At the PBEsol level, Zn$_6$AuNi$_5$ [#47] (-1% strain applied along the [100] axis) shows a theoretical band gap of 0.00 eV. According to PBE, SrCaScTcO6 [F-43m] has a theoretical band gap of 0.00 eV. At the PBE level, ScMg$_2$PO$_2$ [#139] shows a theoretical band gap of 0.00 eV. According to PBEsol0, Sc$_2$YN$_3$ [#164] (remark: doubtful: the step to a band edge, which was taken from another method's bands, may not hold here) has a theoretical band gap of 1.53 eV. At the PBEsol level, zinc-blende CdTe [F-43m] (+1.5% biaxial strain in the (001) plane, other dimensions held) shows a theoretical band gap of 0.52 eV. In the lab, unstrained CdTe (cubic, F-43m) shows a band gap of 1.44 eV (direct). At the r2SCAN level, TeSnO4 [Cmmm] shows a theoretical band gap of 0.79 eV. At the LDA level, germanium tetrafluoride (GeF$_4$) [#139] (remark: doubtful: it relaxed to a cell whose proportions differ from the given one's by over 8%) shows a theoretical band gap of 3.93 eV. According to PBEsol, Ti$_3$ZrO$_8$ [#10] ((010) in-plane biaxial strain of -2%) has a theoretical band gap of 2.04 eV. According to vdW-DF-cx, RbCsCl$_2$ [#164] ((0001) in-plane biaxial strain of +1%) has a theoretical band gap of 5.11 eV. At the r²SCAN+D3(BJ) level, ZrSi$_2$O$_6$ [#5] shows a theoretical band gap of 6.00 eV. At the BLYP+D3(BJ) level, indium oxide (In$_2$O$_3$) [#148] ([0001]–[11-20] shear strain: +1.8%) shows a theoretical band gap of 0.83 eV. In the lab, unstrained In2O3 (cubic, Ia-3) shows a band gap of 2.8 eV (direct). According to PBE, AlGa$_2$Sb$_3$ [#156] ((0001) in-plane biaxial strain of -1.6%) has a theoretical band gap of 0.15 eV.